Calculations on Au3Bi5Sb [P31m, #157] with r2SCAN+D4 yield a volume of 27.6 Å3/atom.
With DFT (r2SCAN), we obtain for ZrNi5Zn7 [Imm2, #44] a volume of 13.1 Å3/atom.